Calculated properties

r²SCAN+rVV10 on r²SCAN geometries run on Cl-terminated Si(100)-(2×1) (one Cl per dimer atom), one impact of a neutral 25 eV Kr atom, 0° incidence (along the normal), aimed 0.1 Å from the top Si atom, passing an Cl 1.9 Å above the top at 0.75 Å and an Si at the top at 0.10 Å, slab temperature 0 K, at the time the force on the projectile peaks (remark: not checked against measurements; one trajectory, not a mean) finished: potential energy with respect to the substrate at rest and the projectile at infinite separation = 7.66 eV
r²SCAN run on reconstructed adsorbate-free β-Si3N4(0001), one impact of a neutral 5 eV O atom, incident along the normal, aimed at a point 0.1 Å from the highest Si atom, on a line that passes 0.10 Å from Si 0.6 Å below the top and 1.66 Å from N at the top, slab at 0 K, at the moment of the greatest force on the projectile (remark: not checked against measurements; one trajectory, not a mean) finished: potential energy with respect to the substrate at rest and the projectile at infinite separation = 3.40 eV
RPBE on r²SCAN geometries run on a-SiO2 with F (reconstructed), one impact of a neutral 5 eV Cl atom, perpendicular impact, aimed 0.56 Å laterally from a F atom 1.4 Å beneath the top and 0.92 Å from a Si atom 2.3 Å beneath the top, 0 K slab, at the instant of greatest force on the projectile (remark: not checked against measurements; one trajectory, not a mean; a learned potential made the glass) finished: potential energy with respect to the substrate at rest and the projectile at infinite separation = 2.38 eV